First-principles data

Crystal; Space group; Case; Theory; V/N [Å³/atom]
Au9InSn2; No. 187; -1.5% (0001) biaxial strain; PBEsol; 20